Calculations on K3AgO2 (space group No. 72) with r2SCAN meta-GGA yield a hole mass (along c) of 4.4 m_e, a hole mass (along a) of 15 m_e and a hole mass (along b) of 18 m_e. Calculations on CsPbFe2Br8 (space group Cm) with r²SCAN+U+rVV10 yield a hole mass (along a) of 14 m_e and a hole mass (along b) of 20 m_e. Calculations on NaLi2PSe4 (space group No. 121) with r2SCAN meta-GGA yield a hole mass (in the ab plane) of 2.2 m_e and a hole mass (along c) of 1.3 m_e. With r²SCAN+rVV10, we obtain for Cs2Ni3Se4 (space group Fmmm) a hole mass (along b) of 1.1 m_e and a hole mass (along a) of 1.1 m_e.